{"formula": "Ga_i in amorphous Si3N4", "case": "charge state q = 0, lowest-energy site per supercell, averaged over supercells", "xc": "DFT-r2SCAN", "remark": "this method missed its lab check; a learned potential made the glass; the guest binds to a flaw of the glass in some cells; charge or spin leaves the guest in some cells", "distance from Ga to its nearest neighbor [Å]": 2.02}
{"formula": "one K atom on free-standing monolayer 1H-MoTe2 with one Te vacancy in the upper face", "case": "where it lands from above", "xc": "r²SCAN+rVV10", "remark": "this method missed its lab check", "height above the mid-plane of the sheet [Å]": 3.30}
{"formula": "gas-phase dissociative electron attachment e⁻ + Htfac → tfac + H⁻", "case": "parent molecule: trifluoroacetylacetone (enol), tfac: the neutral radical of the trifluoroacetylacetonato ligand", "xc": "ωB97M-V//ωB97X-D3(BJ)", "remark": "not checked against measurements", "thermodynamic energy threshold E_thr at 0 K [eV]": 3.30}
{"formula": "interstitial O in a non-crystalline In-Ga-Zn mixed oxide (In:Ga:Zn = 1:1:2 by moles of metal)", "case": "at a site where it rests at charge 0 as a peroxide ion, with O bonded to Zn at 1.98 Å, In at 2.30 Å, In at 2.33 Å, and O bonded to Zn at 2.05 Å, Zn at 2.30 Å", "xc": "DFT-HSE06", "remark": "a learned potential made the glass; not checked against measurements, and a related check on crystals missed; the RPA puts such levels lower in energy; one site in one model", "trap depth Ec − Et (0/2-) [eV]": 1.33}
{"formula": "process MoO2H2(g) + e⁻ → MoO2H⁺(g, rearranged) + H(g) + 2e⁻", "xc": "B2GP-PLYP-D3(BJ)//ωB97X-D3(BJ)", "remark": "not checked against measurements", "thermodynamic energy threshold E_thr at 0 K [eV]": 11.22}
{"formula": "bare (110) face of tungsten", "case": "dicarbonyl(methylcyclopentadienyl)(nitrosyl)molybdenum adsorbed on a full inhibitor layer of butanethiol (bound by BuSH → C4H9* + S* + ½ H2; 2.7 per nm²), less one molecule per cell,, supercell area of 1.48 nm²", "xc": "transition-state theory on rev-vdW-DF2//r²SCAN+rVV10", "remark": "not checked against measurements; with estimated vibrations", "Arrhenius activation energy of molecular desorption at 250 °C [eV]": 0.77, "base-10 logarithm of the rate constant for desorption of the intact molecule in s⁻¹ at 150 °C": 8.7, "base-10 logarithm of the rate constant for desorption of the intact molecule in s⁻¹ at 250 °C": 10.5, "base-10 logarithm of the rate constant for desorption of the intact molecule in s⁻¹ at 350 °C": 11.6}
{"formula": "W on Ta's site in amorphous Ir45Ta55", "case": "mean over sites", "xc": "PBEsol on r²SCAN geometries", "remark": "not checked against measurements; a learned potential made the glass; only 2 sites gave a value; sites were chosen for an easy hop of the host's atom", "Eb(solute–V_Ta), neighbouring pair, positive for attraction [eV]": -0.53, "Em (hop into adjacent Ta vacancy) [eV]": 0.92}
{"formula": "Si interstitial within a freestanding 2H-MoTe2 monolayer", "xc": "rev-vdW-DF2", "remark": "such values missed their lab check", "trap level Et − Ev (+/0) [eV]": -0.21, "trap depth Ec − Et (+/0) [eV]": 1.31, "defect level ε(+1/0) with respect to the vacuum level [eV]": -5.29}
{"formula": "clean AlN(10-10) surface after uptake of 19.4 H atoms/nm²", "case": "cell area 0.93 nm²", "xc": "r²SCAN+rVV10", "remark": "a rebuilt layer, which a real surface needn't reach", "⟨q_Bader⟩, added H, CN_N = 1 [e]": 0.38, "d_H-N (avg.), added H bound to 1 N [Å]": 1.024}
{"formula": "α-cristobalite SiO2(101) surface with 4.9 single silanol groups per nm²", "case": "Si atom (bonded to 2 H, and to O of the surface) of intact adsorbed SiH2, at a coverage of 0.61/nm²", "xc": "HSE06 ΔSCF on r²SCAN+rVV10 geometries", "remark": "its lab check passed, but had no case like this; at best metastable, as a reacted form is lower", "silicon 2p3/2 ionisation energy referred to the adsorbate-free surface's vacuum level after calibration against a single measured line [eV]": 106.11, "Si 2p3/2 chemical shift referenced to the substrate's own Si 2p3/2 line [eV]": -2.58}
{"formula": "monoclinic gallium(III) oxide", "case": "Ni(i) migration, path: the lowest for long-range travel along one line, charge +1", "xc": "DFT-HSE06", "remark": "a rival form or path lies close; not checked against measurements", "migration volume ΔVm = ∂Em/∂P [Å³]": -0.5}
{"formula": "SiN_ads → N_ads + Si_ads on Al3Ti(110), Al-terminated", "xc": "harmonic transition-state theory on RPBE//rev-vdW-DF2", "200 °C forward rate constant, log10(k/s⁻¹)": 7.6, "300 °C forward rate constant, log10(k/s⁻¹)": 8.5, "400 °C forward rate constant, log10(k/s⁻¹)": 9.1, "common logarithm of the rate constant of the back reaction in s⁻¹ per site, at 300 °C and unit coverages": 8.1}